Computed values

## YAgTe2 (P-3m1, #164)
HSE06 results
lowest optical phonon at the zone centre (negative if imaginary): 42.88 cm⁻¹

## Mg2TiSn (P4/mmm, #123)
HSE06 results
lowest optical phonon at the zone centre (negative if imaginary): 162.5 cm⁻¹

## NaCaAt3 (P63/mmc)
r²SCAN results
lowest optical phonon at the zone centre (negative if imaginary): -78.12 cm⁻¹
mean electronic relative permittivity: 3.572
long-wavelength refractive index (mean over directions): 1.890
birefringence (extraordinary less ordinary index): -0.010

## gamma-TiCu, (100) plane strained biaxially by +2.4%, remaining dimensions unchanged
GGA-PBEsol results
lowest optical phonon at the zone centre (negative if imaginary): 168.7 cm⁻¹

## MgCu2ZnGa2 (P-3m1, #164)
HSE06 results
lowest optical phonon at the zone centre (negative if imaginary): 63.10 cm⁻¹

## CuBiTe (Pmn21, #31)
GGA-PBEsol results
lowest optical phonon at the zone centre (negative if imaginary): 43.14 cm⁻¹

## Sc2LuAlO6 (R-3)
GGA-PBEsol results
lowest optical phonon at the zone centre (negative if imaginary): 129.7 cm⁻¹
mean electronic relative permittivity: 4.311
mean lattice thermal conductivity at 300 K: 9.536 W/(m K)
lattice thermal conductivity across the c axis at 300 K: 10.41 W/(m K)
lattice thermal conductivity along the c axis at 300 K: 7.778 W/(m K)
mean lattice thermal conductivity at 300 K with a single isotope of each element: 9.538 W/(m K)

## Ni6AlSi (P4/mmm, #123)
HSE06 results
remark: doubtful
lowest optical phonon at the zone centre (negative if imaginary): 151.9 cm⁻¹

## Ti2Ge2O7 (C2/m), on the lattice of Ti2Si2O7
GGA-PBEsol results
lowest optical phonon at the zone centre (negative if imaginary): -136.2 cm⁻¹

## YGaSe3 (P3m1, #156)
MACE-MPA-0+D3(BJ) (machine-learned potential) results
lowest optical phonon at the zone centre (negative if imaginary): 41.63 cm⁻¹

## InGaSe2I2 (Cm, #8)
PET-OMat-S+D3(BJ) (machine-learned potential) results
lowest optical phonon at the zone centre (negative if imaginary): 24.64 cm⁻¹

## double perovskite Ba2ZnWO6, (110) in-plane biaxial strain of +2.4%
r²SCAN results
lowest optical phonon at the zone centre (negative if imaginary): 78.05 cm⁻¹